Computed values

| crystal | case | functional | remark | result |
|---|---|---|---|---|
| bare W(110) | reaction Mo(cht)(CO)3 → C10H7MoO3* + H* (by C-H scission; Mo(cht)(CO)3 = tricarbonyl(cycloheptatriene)molybdenum) at a full inhibitor layer of pyridine (bound by pyridine → C5H4N* + ½ H2; 4.7 per nm²), 1.48 nm² cell | r²SCAN+rVV10 | the inhibitors move aside, over an unknown barrier; the reference layer relaxed to a lower form | dTS(C–H), reacting atoms 1.65 angstrom; dTS(H–W), reacting atoms 2.90 angstrom; dTS(C–W), reacting atoms 2.47 angstrom |
| amorphous Al₂O₃ surface bearing 7.2 OH groups per nm² | reaction O-H* + MoCl5 → O-MoCl4* + HCl at a full inhibitor layer of FC6H4NH2 (bound by FC6H4NH2 + OH* → C6H5NF* + H2O; 3.6 per nm²), 1.11 nm² cell | optB88-vdW//r²SCAN+rVV10 | not checked against measurements; one patch of a glass that a learned potential made; the slab has a lower form | ΔE_rxn (separated reactants → separated products) -0.03 eV |
| amorphous HfO₂ surface bearing 6.7 OH groups per nm² | reaction O-H* + HfCp(NMe2)3 → O-Hf(C5H5)(NMe2)2* + HNMe2 (HfCp(NMe2)3 = (cyclopentadienyl)tris(dimethylamido)hafnium) at a full inhibitor layer of 1-hexyne (bound by BuCCH + OH* → C6H9* + H2O; 5.0 per nm²), less one molecule per cell,, 1.19 nm² cell, gas at 10 Pa | transition-state theory on HSE06-D3(BJ)//r²SCAN+rVV10 | not checked against measurements; from a constrained structure, not a true saddle; one patch of a glass that a learned potential made; the final products' energy is unknown; with estimated vibrations | lg(r_net / s⁻¹) per site, competing pathways excluded, T = 150 °C -41.5; lg(r_net / s⁻¹) per site, competing pathways excluded, T = 250 °C -35.0; lg(r_net / s⁻¹) per site, competing pathways excluded, T = 350 °C -30.5 |
| amorphous SiO₂ surface bearing 4.1 OH groups per nm² | reaction C2F3O2* + H2 → CF3COOH + H* at a full inhibitor layer of CF3COOH (bound by CF3COOH + OH* → C2O2F3* + H2O; 3.4 per nm²), 1.45 nm² cell, gas at 10 Pa | transition-state theory on HSE06-D3(BJ)//r²SCAN+rVV10 | r2SCAN+rVV10 missed its lab check on layers' densities and losses; one patch of a glass that a learned potential made; the loss may only thin the layer; the slab has a lower form | lg(r_net / s⁻¹) per site, competing pathways excluded, T = 150 °C -19.9; lg(r_net / s⁻¹) per site, competing pathways excluded, T = 250 °C -15.7; lg(r_net / s⁻¹) per site, competing pathways excluded, T = 350 °C -12.9; lg(r_net / s⁻¹) per site, competing pathways excluded, T = 450 °C -10.9 |